Calculated properties

transition-state theory on rev-vdW-DF2//r2SCAN+rVV10 run on amorphous SiO2 surface with an OH density of 4.1 nm⁻², Mo(CO)6 adsorbed on a full inhibitor layer of (dimethylamino)trimethylsilane (bound by SiMe3(NMe2) + H* → SiC3H9* + C2H7N; 2.8 per nm²), slab cell with a surface area of 1.45 nm² (remark: not checked against measurements; one patch of a glass that a learned potential made; the slab has a lower form; with estimated vibrations) finished: base-10 logarithm of the rate constant for desorption of the intact molecule in s⁻¹ at 150 °C = 12.3